Simulation summary

Calculations on rock-salt strontium selenide (space group #225) with PET-OMAD-S (machine-learned potential) yield a B0 of 40 GPa. As measured, it has a bulk modulus of 46.7 GPa (298 K, isothermal). With GGA-PBEsol, we obtain for TaVC2 (space group #59) a B0 of 326 GPa. With PET-OMAD-S (machine-learned potential), we obtain for Ag3Te2 (space group P-3m1) a B0 of 62 GPa. Calculations on ZrV2B6 (space group #191) with GGA-PBEsol yield a B0 of 274 GPa. With GGA-PBEsol, we obtain for TiCu2Ir (space group #25) a B0 of 196 GPa. Calculations on PtAsS (space group #31) with GGA-PBEsol yield a B0 of 138 GPa. With rev-vdW-DF2, we obtain for Sn2Ge2S3Te (space group #6) a B0 of 28 GPa. Calculations on NbMo2 (space group #123) with PET-OMat-S (machine-learned potential) yield a B0 of 225 GPa. With GGA-PBEsol, we obtain for Y2Ga3Al3 (space group #47) a B0 of 77 GPa. Calculations on Cd2Zn3S4Se (space group R3m) with Stillinger-Weber (force field) yield a B0 of 78 GPa. With PET-MAD-S 1.6 (machine-learned potential), we obtain for Sn2Pb3S2Te3 (space group #8) a B0 of 27 GPa. With SevenNet-l3i5 (machine-learned potential), we obtain for SiGeSe4O12 (space group P-1) a B0 of 40 GPa. With PET-OMat-S (machine-learned potential), we obtain for Ni6SbAs (space group Cmmm) a B0 of 167 GPa. With PET-OMat-S (machine-learned potential), we obtain for Ca3MgTe4 (space group P-43m) a B0 of 27 GPa. With GGA-PBEsol, we obtain for HfNbAsP (space group #186) a B0 of 159 GPa. With GGA-PBEsol, we obtain for CaCu2Si (space group #166) a B0 of 74 GPa.